Simulation summary

- tetragonal SnIrBaGe (P4/nmm, No. 129): DFT (r2SCAN) interband imaginary permittivity ε″ at 0.5 eV 8.1, interband imaginary permittivity ε″ at 0.75 eV 11, interband imaginary permittivity ε″ at 1 eV 15, interband imaginary permittivity ε″ at 1.25 eV 18, interband imaginary permittivity ε″ at 1.5 eV 19, interband imaginary permittivity ε″ at 2 eV 13
- orthorhombic Zn3Mg2 (Fdd2, No. 43): DFT (r2SCAN) interband imaginary permittivity ε″ at 0.5 eV 163, interband imaginary permittivity ε″ at 0.75 eV 124, interband imaginary permittivity ε″ at 1 eV 89, interband imaginary permittivity ε″ at 1.25 eV 54, interband imaginary permittivity ε″ at 1.5 eV 37, interband imaginary permittivity ε″ at 2 eV 16
- orthorhombic Mn2AsP (Pmma, No. 51): DFT (r2SCAN) interband imaginary permittivity ε″ at 3 eV 11, interband imaginary permittivity ε″ at 5 eV 9.2
- trigonal Ga2Rh2MgSr (P-3m1, No. 164): DFT (r2SCAN) interband imaginary permittivity ε″ at 0.5 eV 53, interband imaginary permittivity ε″ at 0.75 eV 43, interband imaginary permittivity ε″ at 1 eV 31, interband imaginary permittivity ε″ at 1.25 eV 28, interband imaginary permittivity ε″ at 1.5 eV 18, interband imaginary permittivity ε″ at 2 eV 15
- tetragonal Ir2Rh4Zr2B (I4/mmm, No. 139): DFT (r2SCAN) interband imaginary permittivity ε″ at 0.5 eV 35, interband imaginary permittivity ε″ at 0.75 eV 37, interband imaginary permittivity ε″ at 1 eV 31, interband imaginary permittivity ε″ at 1.25 eV 18, interband imaginary permittivity ε″ at 1.5 eV 15, interband imaginary permittivity ε″ at 2 eV 23
- orthorhombic ZnNi3La3 (Cmcm, No. 63): DFT (r2SCAN) interband imaginary permittivity ε″ at 3 eV 14, interband imaginary permittivity ε″ at 5 eV 4.9
- orthorhombic La4GaCBi (Cmcm, No. 63): DFT (r2SCAN) interband imaginary permittivity ε″ at 3 eV 11, interband imaginary permittivity ε″ at 5 eV 7.4
- V3GaC (Cmcm): DFT (r2SCAN) interband imaginary permittivity ε″ at 3 eV 16, interband imaginary permittivity ε″ at 5 eV 9.8
- orthorhombic Pt5Mg2Ge (Pbam, No. 55): DFT (r2SCAN) interband imaginary permittivity ε″ at 3 eV 13, interband imaginary permittivity ε″ at 5 eV 6.7
- orthorhombic InRhCa (Pnma, No. 62): DFT (r2SCAN) interband imaginary permittivity ε″ at 3 eV 9.5, interband imaginary permittivity ε″ at 5 eV 3.9
- hexagonal PdTi6Se2 (P-62m, No. 189): DFT (r2SCAN) interband imaginary permittivity ε″ at 3 eV 17, interband imaginary permittivity ε″ at 5 eV 6.7
- tetragonal Rh2UB2C (I4/mmm, No. 139): DFT (r2SCAN) interband imaginary permittivity ε″ at 3 eV 15, interband imaginary permittivity ε″ at 5 eV 6.3
- orthorhombic Zn6PtIr (Pmm2, No. 25): DFT (r2SCAN) interband imaginary permittivity ε″ at 0.5 eV 59, interband imaginary permittivity ε″ at 0.75 eV 42, interband imaginary permittivity ε″ at 1 eV 35, interband imaginary permittivity ε″ at 1.25 eV 28, interband imaginary permittivity ε″ at 1.5 eV 23, interband imaginary permittivity ε″ at 2 eV 18
- tetragonal Pt15ZrMg4 (P4/mmm, No. 123): DFT (r2SCAN) interband imaginary permittivity ε″ at 3 eV 16, interband imaginary permittivity ε″ at 5 eV 6.6
- monoclinic InAu4 (P2_1/c, No. 14): DFT (r2SCAN) interband imaginary permittivity ε″ at 0.5 eV 81, interband imaginary permittivity ε″ at 0.75 eV 52, interband imaginary permittivity ε″ at 1 eV 43, interband imaginary permittivity ε″ at 1.25 eV 34, interband imaginary permittivity ε″ at 1.5 eV 24, interband imaginary permittivity ε″ at 2 eV 15
- tetragonal Ga2Pd5Ca3 (P4/mbm, No. 127): DFT (r2SCAN) interband imaginary permittivity ε″ at 3 eV 4.8, interband imaginary permittivity ε″ at 5 eV 5.2
- tetragonal Al3Mn2V (P4mm, No. 99): DFT (r2SCAN) interband imaginary permittivity ε″ at 0.5 eV 36, interband imaginary permittivity ε″ at 0.75 eV 40, interband imaginary permittivity ε″ at 1 eV 34, interband imaginary permittivity ε″ at 1.25 eV 27, interband imaginary permittivity ε″ at 1.5 eV 25, interband imaginary permittivity ε″ at 2 eV 19
- tetragonal pentavanadium trisilicide (V5Si3) (I4/mcm, No. 140): DFT (r2SCAN) interband imaginary permittivity ε″ at 3 eV 14, interband imaginary permittivity ε″ at 5 eV 7.8
- tetragonal GaCu2AgTe4 (I-42m, No. 121): r2SCAN+rVV10 interband imaginary permittivity ε″ at 0.5 eV 28, interband imaginary permittivity ε″ at 0.75 eV 22, interband imaginary permittivity ε″ at 1 eV 9.7, interband imaginary permittivity ε″ at 1.25 eV 4.8, interband imaginary permittivity ε″ at 1.5 eV 2.7, interband imaginary permittivity ε″ at 2 eV 0.78
- trigonal Mo2Ti6Zr (P-3m1, No. 164): DFT (r2SCAN) interband imaginary permittivity ε″ at 3 eV 18, interband imaginary permittivity ε″ at 5 eV 9.7
- monoclinic V3Ti2Si4 (P2_1/c, No. 14): DFT (r2SCAN) interband imaginary permittivity ε″ at 3 eV 14, interband imaginary permittivity ε″ at 5 eV 8.6
- orthorhombic Au6Sc5Y (Immm, No. 71): DFT (r2SCAN) interband imaginary permittivity ε″ at 3 eV 8.0, interband imaginary permittivity ε″ at 5 eV 7.3
- monoclinic Ga2Zn4Ca3 (C2/m, No. 12): DFT (r2SCAN) interband imaginary permittivity ε″ at 0.5 eV 57, interband imaginary permittivity ε″ at 0.75 eV 62, interband imaginary permittivity ε″ at 1 eV 29, interband imaginary permittivity ε″ at 1.25 eV 25, interband imaginary permittivity ε″ at 1.5 eV 26, interband imaginary permittivity ε″ at 2 eV 13
- Cs2Lu2Sb2S (I4/mmm): r2SCAN+rVV10 interband imaginary permittivity ε″ at 0.5 eV 1.1, interband imaginary permittivity ε″ at 0.75 eV 2.6, interband imaginary permittivity ε″ at 1 eV 2.8, interband imaginary permittivity ε″ at 1.25 eV 2.8, interband imaginary permittivity ε″ at 1.5 eV 3.5, interband imaginary permittivity ε″ at 2 eV 6.1